Crystal & Symmetry & Functional & Result \\
\hline
Li2ZnW2O8 & P-1 & r2SCAN meta-GGA & quadrupole coupling size (Zn) 10.3 MHz; highest NQR line (Zn) 2.88 MHz; field gradient Vzz (W) 25.3 ×10²¹ V/m²; field gradient's asymmetry (W) 0.49 \\
Pd3AgB & Amm2 & r2SCAN meta-GGA & interband ε2 (0.5 eV) 40; interband ε2 (0.75 eV) 28; interband ε2 (1 eV) 18; interband ε2 (1.25 eV) 19; interband ε2 (1.5 eV) 19; interband ε2 (2 eV) 14 \\
Ti4Ta2Ga3C3 & C2/c & r2SCAN meta-GGA & shear modulus 126 GPa; Young's modulus 302 GPa; Poisson ratio 0.20; density 8.04 g/cm³; hydrostatic bulk modulus 166 GPa; universal anisotropy index 0.06 \\
Ca2GeBr6 & P-31m & r2SCAN+rVV10 & electron density of states mass 1.3 m_e; effective density of conduction states at 300 K 3.9e+19 per cm³; distance to the next conduction band 0.17 eV; hole mass 1.4 m_e; hole density of states mass 1.4 m_e; effective density of valence states at 300 K 4.2e+19 per cm³ \\